First-principles data

hydroxylated α-cristobalite SiO2(101) with 4.9 single silanols per nm², reaction O-Cu(hfac)* + HCOOH → O-Cu(O2CH)* + Hhfac (co-reactant's ligand exchange; following O-H* + Cu(hfac)2 → O-Cu(hfac)* + Hhfac; the grafted Cu is bonded to one O of the surface), 1.63 nm² supercell / HSE06-D3(BJ)//r²SCAN+rVV10 (remark: not checked against measurements) / energy of adsorption before reaction, with negative values for bound states: -1.15 eV / overall reaction energy, from separated reactants to separated products: 0.81 eV / reaction energy at the most stable site found, from separated reactants to separated products: 0.43 eV / energy of reaction from isolated reactants to adsorbed products, before any product desorbs: -0.14 eV / desorption energy of the gas-phase product: 0.95 eV